{"compound": "amorphous InGaZnO4 of low density (5.24 g/cm³)", "system": "Ga atom (neighbours O at 1.81, 1.82 and 1.85 Å; nearest metal Zn at 3.05 Å; 1.92 Å from the defect) at an O vacancy (charge +1; the missing O was bonded to 2 Ga and 2 Zn; nearest metals Ga at 1.7 Å, Ga at 1.9 Å, Zn at 2.5 Å, Zn at 3.3 Å and Zn at 3.7 Å)", "method": "r2SCAN", "remark": "a learned potential made the glass; this form is never the stable one in HSE06", "s-like net spin within the atom's PAW radius [electrons]": 0.030, "atomic p spin population (PAW sphere) [electrons]": 0.051, "l = 2 spin population in the atom's PAW augmentation sphere [electrons]": 0.015}